Calculated properties

According to r2SCAN+rVV10 on rescaled r2SCAN geometries, a Nᵢ center in RhAl [Pm3̄m] (energetically most favorable site, gaseous N₂ as the N reservoir) (remark: not checked against measurements) has an energy of solution ΔE_sol (ZPE not included) of 2.88 eV and a dissolution energy with r2SCAN zero-point correction of 2.90 eV.

According to r2SCAN, a Ga atom (with a share of the trapped electrons; neighbours O at 1.84, 1.86 and 1.89 Å; nearest metal Ga at 2.74 Å; 1.43 Å from the defect) at an O vacancy (charge 0; the missing O was bonded to 2 Ga and 2 Zn; nearest metals Ga at 1.4 Å, Ga at 1.6 Å, Zn at 2.1 Å, Zn at 2.5 Å and Zn at 3.3 Å) in amorphous 1:3:6 indium-gallium-zinc oxide (remark: such values missed their lab check; a learned potential made the glass) has a ⁷¹Ga quadrupole coupling C_Q (eQV_zz/h) of -5.6 MHz and an EFG asymmetry parameter η of 0.66.

According to LDA on r2SCAN+rVV10 geometries, an m-HfO₂ (011) slab in vacuum (P21/c, 8 cation layers) (3 HCl(ads) per side per cell, cell area 37 Å²) (remark: not checked against measurements) has a surface energy (mean of both faces, relative to the crystal and free HCl at 0 K) of -0.5 J/m², an E_rel w.r.t. monoclinic P21/c bulk and HCl(g) at 0 K of -134.6 meV per cation and an adsorption energy per HCl relative to the bare film (negative if favorable) of -1.780 eV.

At the r2SCAN level, an O atom (bonded to 2 In, 1 Ga and 1 Zn; 2.81 Å from the defect) at an O vacancy holding two H (charge 0; as two H on metals; the missing O was bonded to 2 In and 1 Zn; nearest metals In at 2.0 Å, Zn at 2.3 Å, In at 2.4 Å, Ga at 2.8 Å and Ga at 3.4 Å) in amorphous 3:2:1 indium-gallium-zinc oxide (remark: such values missed their lab check; a learned potential made the glass) shows a ¹⁷O NMR quadrupolar coupling parameter C_Q of 1.77 MHz and an EFG asymmetry parameter η of 0.78.

According to PBEsol + Boltzmann transport with a constant mean free path, anti-rutile Ti₂N (geometry optimized at the r²SCAN level) (remark: not checked against measurements) has an orbital contribution to the transverse MR ratio (3-axis avg., B·λ = 100 T·nm) of 1.2 %, an orbital contribution to the transverse MR ratio (3-axis avg., B·λ = 1000 T·nm) of 38 %, an orbital Δρ/ρ (B ∥ I, three-axis average, Bℓ = 100 T nm) of 0.59 % and an orbital Δρ/ρ (B ∥ I, three-axis average, Bℓ = 1000 T nm) of 17 %.

At the PBEsol level, a coherent epitaxial Ir film on Cu(111) (remark: the same calculation in r2SCAN+rVV10 missed its lab check on wetting; a stack has a lower form in a 2×2 cell) shows an energy change per atom on transferring metal from its unstrained bulk to monolayer 2 of 0.68 eV and an energy change per atom on transferring metal from its unstrained bulk to monolayer 3 of 0.44 eV.

According to r2SCAN + SOC, Cu7Cd4As [Pnnm] (r2SCAN structure, axes c < a < b) has a G/A (ballistic) across (111) of 0.429 ×10¹⁵ S/m².

At the r2SCAN+rVV10//rev-vdW-DF2 level, the decomposition of SiH₂OH* to SiH₂* + OH* on the Si-terminated (101̄1) facet of hexagonal-phase MoSi₂ (remark: not checked against measurements; the surface itself rearranges) shows a ΔE_rxn (species adsorbed separately) of -0.12 eV.

At the ωB97M-V//r2SCAN+rVV10 level, SiMe3(NMe2) adsorbed on amorphous Al2O3 with 7.2 OH per nm² (molecularly adsorbed at 0.90 per nm²) (remark: not checked against measurements; one small patch, and a learned potential made the glass; the surface is metastable, as it has a lower form) shows a ΔE_ads (negative means binding) of -1.30 eV.

At the RPBE//rev-vdW-DF2 level, the reaction Ni(tmeda)(C2H5)Cl* → Ni(tmeda)Cl* + C2H5* on Al/Ni-terminated NiAl(110) (tmeda: tetramethylethylenediamine) (remark: this method puts whole depositions too far uphill) shows a ΔE_rxn (species adsorbed separately) of -0.45 eV.

According to ωB97M-V/SMD//B3LYP-D4, Si–Si bond scission by OH⁻ in water for the silicon model cluster SiH₂(OH)–SiF₃ (3 added explicit waters, c(etchant) = 1 mol/L, direct no-adduct path instead of the lowest path located) (remark: this method missed its lab check) has a Gibbs free energy barrier at 25 °C (largest rise from the reactants or any preceding minimum) of 52.8 kJ mol⁻¹.

According to r2SCAN+rVV10, lanthanum-doped wurtzite GaN (16.7% of cation sites) ((0001)-oriented film at -3% biaxial strain, single Ga₄₀La₈N₄₈ special quasirandom structure) (remark: the same calculation in HSE06 missed its lab check) has a calculated bandgap (counting any defect levels) of 1.6 eV.

According to r2SCAN, N on O's site in a stack of amorphous Al2O3 between Mo(110) electrodes (1.1 Å from the electrode's outer plane at interface 1, at a site bonded to 1 Al + 3 Mo, 8.9×10¹³ per cm²) (remark: one site in one model; not checked against measurements) has a formation energy with E_F at the electrode Fermi level, relative to N₂ and O₂ molecules of 2.52 eV.

According to transition-state theory on optB88-vdW//r2SCAN+rVV10, the reaction [C6H5N]H* + Ru(EtCp)(NC4H4) → [C6H5N]Ru(NC4H4)* + EtCpH (Ru(EtCp)(NC4H4) = (ethylcyclopentadienyl)(pyrrolyl)ruthenium) at a full inhibitor layer of aniline (bound by aniline → C6H6N* + ½ H2; 1.9 per nm²) on bare (0001) face of ruthenium (in-plane cell area 1.57 nm², pressure of the gas 10 Pa) (remark: not checked against measurements; a higher saddle may lie on the way; other bonds change too; with estimated vibrations) has a decadic logarithm of the rate coefficient in s⁻¹ for reaction out of the adsorbed state at 250 °C of -4.7.

At the r2SCAN level, the Σ11 (113)[1-10] symmetric tilt grain boundary in fcc Cu (pulled along its normal at 0 K with the lateral lattice held, 22-site bicrystal 2.5 Å across at its narrowest with boundaries 12 Å apart, 450 eV cutoff, strain counted from the clean bicrystal's length, tension positive) shows a normal stress at 18% strain of 21.4 GPa and a normal stress at 21% strain of 22.3 GPa.

According to r2SCAN+rVV10//rev-vdW-DF2, the reaction Ta(CH3)Cl2* → TaCl2* + CH3* on Al-terminated Al3Ta(110) (remark: the same calculation in rev-vdW-DF2 missed its lab check) has an E_TS − E_IS, with the adsorbed reactant as initial state of 0.68 eV.

According to optB88-vdW//rev-vdW-DF2, scission of IrH* into Ir* and H* on an IrAl(110) surface exposing both Al and Ir (remark: the same calculation in rev-vdW-DF2 missed its lab check) has an E_TS − E_IS, with the adsorbed reactant as initial state of 0.05 eV.

According to DD-PBE0, a single H2O inserted as an intact molecule or an OH pair into a low-density (5.53 g/cm³) a-InGaZnO₄ model (at a site beside a void where it rests at charge 0 as two hydroxyls, with O bonded to Zn at 1.92 Å, In at 2.13 Å, and O bonded to Zn at 1.89 Å, Zn at 1.93 Å) (remark: a learned potential made the glass; not checked against measurements, and a related check on crystals missed; one site in one model) has an energy of the hydroxyl pair with respect to the undissociated molecule of -0.29 eV.

According to HSE06, missing oxygen atom in amorphous In-Zn oxide with an In-to-Zn atomic ratio of 2:1 (structure 7, 168 atoms per cell) (remark: a learned potential made the glass; not checked against measurements; corrected for the glass's own relaxation) has a long-range migration barrier from the lowest-energy site, charge state +2 of 1.25 eV.

At the r2SCAN with HSE06 band edges level, interstitial As in cubic Sc2O3 [Ia-3] (in the growth that favours it most, with chemical potentials relative to the elements of 0 eV for As) (remark: a lower state may be missing; the guest may have taken a host atom's site; not checked against measurements) shows an E_form at the VBM (q = -3) of 18.07 eV.

At the PBE0-D3(BJ) level, the gas-phase reaction InF3(py) → InF3 + pyridine (py: pyridine) shows a reactant In-N distance to the leaving group of 2.232 angstrom, a total bond order to the leaving ligand (Wiberg-Mayer analysis) of 0.41, a compliance-based force constant of the bond that breaks of 124 N/m, a q_Bader(leaving ligand) in the reactant of 0.17 e and a D_e to unrelaxed fragments of 177 kJ mol⁻¹.

According to rev-vdW-DF2, the reaction Al(CH3)3* → Al(CH3)2* + CH3* on Al-terminated RuAl(100) precovered with 2.5 acac per nm² (1.61 nm² cell, acac: acetylacetonate) (remark: this method missed its lab check on clean surfaces' barriers) has an E_TS − E_IS, with the adsorbed reactant as initial state of 1.48 eV and a TS energy vs. gas-phase reactant of 0.00 eV.

At the rev-vdW-DF2//r2SCAN+rVV10 level, the reaction O-H* + MoO2Cl2 → O-MoO2Cl* + HCl at a full inhibitor layer of acetylacetone (enol) (bound by Hacac + OH* → C5H7O2* + H2O; 3.0 per nm²), less one molecule per cell, on hydroxylated m-ZrO₂(1̄11) with 4.5 bridging OH/nm² (cell footprint 1.33 nm²) (remark: not checked against measurements; from a constrained structure, not a true saddle; the reference layer relaxed to a lower form) shows a transition-state energy relative to the separated reactants of -1.34 eV and an inhibitor-induced shift in transition-state energy (inhibited minus uninhibited surface, each at its best site) of 0.37 eV.

According to HSE06-D3//r2SCAN+rVV10, Al(NMe2)3 adsorbed on bare Si(100), with buckled dimers (p(2×2)) (molecularly adsorbed at 0.85 per nm²) (remark: the same calculation in r2SCAN+rVV10 missed its lab check; counts from the monomer, though the vapour can be largely dimers) has a ΔE_ads (negative means binding) of -4.13 eV.